First-principles data

HSE run on In₃S₄ [I4₁/amd], cadmium at the indium position (CdIn) (6-fold site), substituted fraction x = 1/12 finished: density of states within about 0.4 eV of the Fermi energy = 0.249 states/eV per atom
r²SCAN run on TiMn₂S₆ [P-3m1], neutral vacancy on the sulfur sublattice (VS) (site 2 of 3), relative to the pure elements, supercell of 36 atoms (remark: doubtful: it includes the strain energy of another functional's geometry) finished: formation enthalpy = 1.35 eV
r²SCAN+rVV10 run on MnV₂ZrO₆ [R3], cadmium at the vanadium position (Cd(V)) (site 1 of 2), substituted fraction x = 1/8 finished: net μ_spin per cell = 7 μ_B, largest local magnetic moment (spin contribution) = 4.274 μ_B
r²SCAN run on AuAg2GeSe4 [I-4], Li substituting for Ag (site 2 of 2), 1 in 8 finished: cell length a = 5.892 angstrom, unit cell dimension c = 11.68 angstrom, ⟨dNN⟩ (dopant site, 4-fold coordination) = 2.570 angstrom, change in cell volume per atom = -0.679 %